Simulation summary

r2SCAN run on antimonic oxide (space group No. 15) finished: rms displacement at 298 K (Sb, a) = 0.055 Å, rms displacement at 298 K (Sb, b) = 0.056 Å, rms displacement at 298 K (Sb, c) = 0.053 Å, rms displacement at 298 K (O, a) = 0.077 Å, rms displacement at 298 K (O, b) = 0.074 Å, rms displacement at 298 K (O, c) = 0.074 Å
r2SCAN run on AgZn2InS4 (space group No. 121) finished: rms displacement at 298 K (S, c) = 0.104 Å, rms displacement at 298 K (S, perpendicular to c) = 0.104 Å
r2SCAN+rVV10 run on Ag2In2SeS3 (space group No. 5) finished: rms displacement at 298 K (Ag, a) = 0.201 Å, rms displacement at 298 K (Ag, b) = 0.213 Å, rms displacement at 298 K (Ag, c) = 0.189 Å, rms displacement at 298 K (In, a) = 0.131 Å, rms displacement at 298 K (In, b) = 0.136 Å, rms displacement at 298 K (In, c) = 0.134 Å
r2SCAN run on ScBe5 (space group No. 191) finished: rms displacement at 298 K (Sc, c) = 0.072 Å, rms displacement at 298 K (Sc, perpendicular to c) = 0.065 Å, rms displacement at 298 K (Be, c) = 0.071 Å, rms displacement at 298 K (Be, perpendicular to c) = 0.080 Å
r2SCAN+rVV10 run on Cu2(OH)3Cl (space group P21/m) finished: rms displacement at 298 K (H, a) = 0.129 Å, rms displacement at 298 K (H, b) = 0.176 Å, rms displacement at 298 K (H, c) = 0.186 Å, rms displacement at 298 K (Cl, a) = 0.107 Å, rms displacement at 298 K (Cl, b) = 0.129 Å, rms displacement at 298 K (Cl, c) = 0.152 Å
r2SCAN run on LaNi2AsN (space group No. 63) finished: rms displacement at 298 K (La, a) = 0.068 Å, rms displacement at 298 K (La, b) = 0.067 Å, rms displacement at 298 K (La, c) = 0.068 Å, rms displacement at 298 K (Ni, a) = 0.083 Å, rms displacement at 298 K (Ni, b) = 0.075 Å, rms displacement at 298 K (Ni, c) = 0.076 Å
r2SCAN run on La2Cu2O5 (space group No. 12) finished: rms displacement at 298 K (O, a) = 0.086 Å, rms displacement at 298 K (O, b) = 0.081 Å, rms displacement at 298 K (O, c) = 0.090 Å
r2SCAN+rVV10 run on SrLaAuTe3 (space group No. 62) finished: rms displacement at 298 K (Sr, a) = 0.143 Å, rms displacement at 298 K (Sr, b) = 0.111 Å, rms displacement at 298 K (Sr, c) = 0.138 Å, rms displacement at 298 K (La, a) = 0.107 Å, rms displacement at 298 K (La, b) = 0.099 Å, rms displacement at 298 K (La, c) = 0.111 Å
r2SCAN+rVV10 run on SrAl2Se2S2 (space group No. 66) finished: rms displacement at 298 K (Se, a) = 0.093 Å, rms displacement at 298 K (Se, b) = 0.119 Å, rms displacement at 298 K (Se, c) = 0.094 Å, rms displacement at 298 K (S, a) = 0.095 Å, rms displacement at 298 K (S, b) = 0.096 Å, rms displacement at 298 K (S, c) = 0.117 Å
r2SCAN+rVV10 run on RbAuTe (space group No. 51) finished: rms displacement at 298 K (Te, a) = 0.135 Å, rms displacement at 298 K (Te, b) = 0.170 Å, rms displacement at 298 K (Te, c) = 0.131 Å
r2SCAN+rVV10 run on NaAgPbBr4 (space group Imma) finished: rms displacement at 298 K (Pb, a) = 0.232 Å, rms displacement at 298 K (Pb, b) = 0.172 Å, rms displacement at 298 K (Pb, c) = 0.197 Å, rms displacement at 298 K (Br, a) = 0.200 Å, rms displacement at 298 K (Br, b) = 0.200 Å, rms displacement at 298 K (Br, c) = 0.204 Å
r2SCAN run on PdInTaO6 (space group No. 102) finished: rms displacement at 298 K (O, c) = 0.067 Å, rms displacement at 298 K (O, perpendicular to c) = 0.081 Å
r2SCAN+rVV10 run on Cu3TaTe2Se2 (space group No. 35) finished: rms displacement at 298 K (Te, a) = 0.091 Å, rms displacement at 298 K (Te, b) = 0.107 Å, rms displacement at 298 K (Te, c) = 0.103 Å, rms displacement at 298 K (Se, a) = 0.105 Å, rms displacement at 298 K (Se, b) = 0.097 Å, rms displacement at 298 K (Se, c) = 0.101 Å
r2SCAN+rVV10 run on BaSrMgBi2 (space group Cmc21) finished: rms displacement at 298 K (Ba, a) = 0.116 Å, rms displacement at 298 K (Ba, b) = 0.112 Å, rms displacement at 298 K (Ba, c) = 0.170 Å, rms displacement at 298 K (Sr, a) = 0.107 Å, rms displacement at 298 K (Sr, b) = 0.133 Å, rms displacement at 298 K (Sr, c) = 0.104 Å
r2SCAN run on ZnH2Se2O8 (space group P21/c) finished: rms displacement at 298 K (Zn, a) = 0.102 Å, rms displacement at 298 K (Zn, b) = 0.106 Å, rms displacement at 298 K (Zn, c) = 0.120 Å, rms displacement at 298 K (H, a) = 0.208 Å, rms displacement at 298 K (H, b) = 0.155 Å, rms displacement at 298 K (H, c) = 0.186 Å
r2SCAN+U run on KNiAsO4 (space group R-3) finished: rms displacement at 298 K (O, c) = 0.093 Å, rms displacement at 298 K (O, perpendicular to c) = 0.092 Å